Computed values

r²SCAN+rVV10 run on ZnLiCl3, nanosheet finished: E_vac − E_CBM = 2.8 eV
r²SCAN+D3(BJ) run on TiZnBaSe4(100) surface [P4/nbm, No. 125], thickness t = 8.1 Å finished: E_vac − E_CBM = 4.0 eV
DFT (PBEsol) run on Mg5CdS6, (010) film, about 11 Å thick ({110} on the underlying cubic axes) finished: E_vac − E_CBM = 3.5 eV
r²SCAN+D3(BJ) run on ordered Mg0.5Cd0.25Zn0.25Se(010) surface [Cm, No. 8], thickness t = 6.3 Å finished: E_vac − E_CBM = 3.4 eV
HSE12 run on Y2SrTe4(110) surface [Cmcm, No. 63], thickness t = 8.3 Å finished: E_vac − E_CBM = 3.3 eV
hybrid DFT (HSE06) run on Mg2BaO3(100) surface [Immm, No. 71], thickness t = 7.1 Å finished: E_vac − E_CBM = 1.5 eV
rev-vdW-DF2 run on PtSe2 [R-3m], sheet, 3 layers finished: E_vac − E_CBM = 4.8 eV
HISS run on HgAg2GeSSe3(010) surface [Cm, No. 8], thickness t = 16.6 Å finished: E_vac − E_CBM = 5.0 eV
hybrid DFT (HSE06) run on InGeI3(110) surface [Cmcm, No. 63], thickness t = 12.4 Å (remark: doubtful: the cells may differ in a second way, such as a distortion that only some of them made, so their differences needn't come from the stated change) finished: E_vac − E_CBM = 3.6 eV
r²SCAN+rVV10 run on potassium tantalate (KTaO3) [R-3, No. 148], (11-20) surface, thickness t = 8.1 Å finished: E_vac − E_CBM = 2.2 eV
hybrid DFT (HSE06) run on Ba4SbBr5 [C2/m], (110) surface, 19.0 Å film finished: E_vac − E_CBM = 2.1 eV
N12 run on ordered Sn0.5Ge0.5Se0.5Te0.5(010) surface [Cc, No. 9], thickness t = 12.6 Å finished: E_vac − E_CBM = 3.8 eV
HSE06+D3 run on Bi2SSeI2 [Pm, No. 6], nanosheet, layer count 2 (remark: doubtful) finished: E_vac − E_CBM = 4.4 eV
N12 run on ordered Sr0.5Ca0.5CuP(11-20) surface [P-3m1, No. 164], thickness t = 6.0 Å finished: E_vac − E_CBM = 3.0 eV
r²SCAN+D3(BJ) run on ordered Cd0.8Zn0.2S0.8Se0.2(010) surface [Imm2, No. 44], thickness t = 6.1 Å finished: E_vac − E_CBM = 3.9 eV
vdW-DF3-opt1 run on Ga4In2Te3S3 [Cm, No. 8], nanosheet, layer count 2 (remark: doubtful) finished: E_vac − E_CBM = 4.9 eV
HSE12 run on MgTe [R-3m], sheet, 2 layers finished: E_vac − E_CBM = 2.8 eV
HISS run on Cu2CrSe4 [I-42m], sheet, 1 layer finished: E_vac − E_CBM = 4.3 eV
DFT (r2SCAN) run on NiMg2O3(11-20) surface [P-3m1, No. 164], thickness t = 7.5 Å finished: E_vac − E_CBM = 3.5 eV
vdW-DF-cx run on Pt3TeS4Se [R3, No. 146], nanosheet, number of layers: 1 (remark: doubtful) finished: E_vac − E_CBM = 4.0 eV
hybrid DFT (HSE06) run on Ag2InGaTe4 [I-42m], (100) surface, 6.3 Å film finished: E_vac − E_CBM = 3.6 eV
r²SCAN+D4+SOC run on ordered InSbSe1.5Te1.5 [C2/m, No. 12], nanosheet, layer count 2 finished: E_vac − E_CBM = 4.7 eV
DFT (PBEsol) run on Al2GaN3, film with its surfaces parallel to the (010) planes, ~14 Å thick ({110} of the parent cubic lattice), outermost Al replaced by Sc finished: E_vac − E_CBM = 2.1 eV
DFT (PBEsol) run on BeCN2, (100) film, about 9 Å thick (on the ordered crystal's own axes), with Si for the outermost C finished: E_vac − E_CBM = 4.6 eV
DFT (PBEsol) run on PdRb2O2(010) surface [Cmc2_1, No. 36], thickness t = 11.2 Å finished: E_vac − E_CBM = 1.6 eV
HISS run on ordered CdSe0.75Te0.25(11-20) surface [R3m, No. 160], thickness t = 4.4 Å finished: E_vac − E_CBM = 3.4 eV
DFT (r2SCAN) run on ordered In0.5Ga0.5As, film with its surfaces parallel to the (110) planes, ca. 8 Å thick finished: E_vac − E_CBM = 3.8 eV
DFT (r2SCAN) run on PbTe2(001) surface [Pa-3, No. 205], thickness t = 15.3 Å finished: E_vac − E_CBM = 3.7 eV
HISS+SOC run on CsO3Br(11-20) surface [R3m, No. 160], thickness t = 6.4 Å finished: E_vac − E_CBM = 0.9 eV
MS1 run on AsP [P2_1/m, No. 11], nanosheet, layer count 3 finished: E_vac − E_CBM = 4.3 eV
DFT-LDA run on TlLi2Cl3, film with its surfaces parallel to the (010) planes, ~8 Å thick, indexed on the ordered crystal's axes, outermost Tl replaced by In finished: E_vac − E_CBM = 3.4 eV
hybrid DFT (HSE06) run on ordered Mg0.5Hg0.5Te(110) surface [I-42d, No. 122], thickness t = 6.8 Å finished: E_vac − E_CBM = 3.5 eV